Calculations on a thin film exposing the (110) face of LaCu2In (about 7 Å thick, with Au for the outermost In) with DFT-PBEsol yield a work function of 3.11 eV. With DFT (r2SCAN), we obtain for the tetragonal V2MnFe(1 1 0) surface [P4/mmm, No. 123] (8.0 Å film) (remark: doubtful) a work function of 4.65 eV.